First-principles data

[r2SCAN with HSE06 band edges] zincblende GaP, Si_P defect (remark: this method missed its lab check): highest stable defect charge state = 0.00 e, lowest stable charge state q = -1 e
[DLPNO-CCSD(T)/CBS//B3LYP-D4 plus ωB97M-V/SMD solvation] aqueous-phase reaction between Si(NH2)2(SiH3)(NHSiH3) and H2O forming SiH3(NH2) and Si(OH)(NH2)2(SiH3), undissociated molecules at 1 mol/L in pure water, no explicit solvent (remark: checked against only a few measurements): Gibbs free energy of reaction at 25 °C = -37.1 kJ mol⁻¹
[rev-vdW-DF2 on r2SCAN+rVV10 geometries] single Ir adatom on suspended single-layer 1H-MoS2 containing one S vacancy in its upper face, at 2% biaxial tension (remark: the same calculation in r2SCAN+rVV10 missed its lab check): E_sheet + E_free atom − E_sheet+atom at the most stable site = 5.91 eV, relative energy of the permeation transition state (reference: isolated atom) = -2.65 eV, energy of the most strongly bound site measured from the adatom state on the pristine sheet = -2.34 eV, energy of the penetration transition state referenced to the adatom on the pristine sheet = 0.91 eV
[PBE0-D3(BJ)//ωB97X-D3(BJ)] gas-phase dissociative ionization e⁻ + SiCl2(NMe2)2 → SiCl(NMe2)2 + Cl⁺ + 2 e⁻ (remark: not checked against measurements): 0 K thermochemical threshold energy = 17.79 eV
[harmonic transition-state theory on optB88-vdW//rev-vdW-DF2] the reaction NH3* → NH2* + H* on Si-terminated hexagonal MoSi2(10-11) (remark: the same calculation in rev-vdW-DF2 missed its lab check on barriers): log10 k_fwd (s⁻¹) at 200 °C = 5.3, log10 k_fwd (s⁻¹) at 300 °C = 6.6, log10 k_fwd (s⁻¹) at 400 °C = 7.5, log10 of the reverse rate constant in s⁻¹ at 300 °C, per site at unit coverages = -0.7, log10 γ at 300 °C, γ = reaction probability per gas-surface collision = -2.2
[scalar-relativistic r2SCAN] neutral He atom interacting with a neutral Cd atom in vacuum, lowest electronic state found, the interaction energy over the bare nuclei's repulsion (remark: not checked against measurements): screening function at r = 2.2 Å = 0.000784, screening function at r = 2.4 Å = 0.000509, screening function at r = 2.6 Å = 0.000330, screening function at r = 2.8 Å = 0.000212, screening function at r = 3 Å = 0.000136, screening function at r = 3.25 Å = 7.84e-05
[r2SCAN+rVV10] shorted metal-insulator-metal capacitor with WSi2(110) electrodes and a wurtzite AlN(0001) dielectric, 8 cation planes thick, tetragonal WSi2 strained to fit the film, abrupt single-domain model (remark: not checked against measurements): average out-of-plane polar cation–anion displacement in the bulk = 0.59 Å
[LAK on r2SCAN geometries] amorphous-phase InGaZnO4, In atom (neighbours O at 2.02, 2.08, 2.08 and 2.18 Å; nearest metal Ga at 3.32 Å; 4.49 Å from the defect) at an O vacancy holding one H (charge 0; as H on metal; the missing O was bonded to 1 In, 1 Ga and 1 Zn; nearest metals Ga at 1.6 Å, In at 1.8 Å, Ga at 2.6 Å, Ga at 3.5 Å and Ga at 3.6 Å) (remark: a learned potential made the glass; the structure isn't a minimum in HSE06; this form is never the stable one in HSE06): s-projected atomic spin population (PAW sphere) = 0.001 electrons, on-site p spin magnetisation within the PAW radius = 0.001 electrons, d-orbital spin population in the atom's PAW sphere = 0.000 electrons